First-principles data

HSE06 run on cesium strontium manganese bromide (Cs2SrMnBr6) in P-3m1, no. 164, (10-10)-oriented surface, film 13.3 angstroms in thickness finished: EA = 1.6 eV